Crystal  Symmetry  System  Functional  Remark  Result
YMn2SnSi  I4mm  +1% uniaxial strain along [110]  GGA-PBEsol  -  total magnetic moment per atom 0.0 Bohr magnetons per atom
Ti8SiC3  R-3m  -  PET-OMat-S (machine-learned potential)  -  formation energy per atom -0.4 eV atom⁻¹
Ti2V3N5  P-6m2  -  HSE  -  calculated bandgap energy 0.0 eV
InTlF6  R-3  -  HSE  -  calculated bandgap energy 4.7 eV
AuSbO2  R-3m  -  HSE  -  density of states N(E) averaged over approximately E_F ± 0.2 eV 0.606 states/eV per atom; Fermi velocity averaged over the Fermi surface 4.772 10⁵ m/s
CuCo  Pmma  -  r²SCAN  -  average volume per atom 11 Å^3/atom
MoZrVTe6  Cm  -  HSE  doubtful: it includes the strain energy of another functional's geometry  formation energy per atom -0.5 eV atom⁻¹
Ti2Pt3Ni3  Pmmm  +1% uniaxial strain along [010]  r²SCAN  doubtful: the average over energy may be far from the value at the Fermi level itself, and can even change the other way  density of states N(E) averaged over approximately E_F ± 0.2 eV 0.296 states/eV per atom
KBrCl6  C2/m  -  BEEF-vdW  -  calculated bandgap energy 1.8 eV
Ag3Ru4  R-3m  -2% biaxial strain in the (0001) plane  PET-MAD-S 1.6 (machine-learned potential)  -  average volume per atom 15 Å^3/atom
elemental sulfur  Pnnm  +2.4% biaxial strain in the (010) plane, other dimensions held  r2SCAN+D3(BJ)  -  mean nearest-neighbor separation 2.051 Å; distance from sulfur to the closest atom in its first coordination shell 2.050 Å; longest S–neighbour distance in the first coordination sphere 2.053 Å
TaNb5Mo6  Immm  -  SevenNet-0 (machine-learned potential)  -  formation energy per atom -0.2 eV atom⁻¹